Computed values

[PET-OMat-S (machine-learned potential)] LaK₂RbBr₆ (R3, rhombohedral), Kᵢ (q = 0), 40 atoms per supercell, pure elements as reference: E_form = -1.07 eV
[HSE06] Sn₂GaNb₅ (C2/c, monoclinic), V_Sn (q = 0), 32 atoms per supercell, pure elements as reference (remark: doubtful: it includes the strain energy of another functional's geometry): E_form = 3.43 eV
[HSE06] GaCo₃Fe₂ (P-3m1, trigonal) (remark: doubtful: it includes the strain energy of another functional's geometry): E_f = -0.37 eV/atom
[MS-B86bl] HfB₁₂ (Fm-3m, cubic), C_B, 2.08% C doping: near-Fermi-level density of states (DOS, window half-width ≈ 0.4 eV) = 0.093 states/eV per atom